r2SCAN gives an In atom (with a share of the trapped electrons; neighbours O at 2.19, 2.33, 2.37 and 2.40 Å; nearest metal Zn at 2.68 Å; 2.04 Å from the defect) at an O vacancy holding one H (charge -1; as H on metal; the missing O was bonded to 1 In, 1 Ga and 2 Zn; nearest metals Ga at 2.0 Å, In at 2.1 Å, Zn at 2.3 Å, Zn at 2.4 Å and In at 3.6 Å) in a-InGaZnO₄ (remark: such values missed their lab check, which had only other elements; a learned potential made the glass; it may ionize in a larger cell; metals trap two of the electrons, and in HSE06 such forms are almost never as stable as charge +1) a quadrupole coupling constant C_Q of ¹¹⁵In of -314 MHz and an asymmetry parameter of the nuclear quadrupole interaction of 0.15.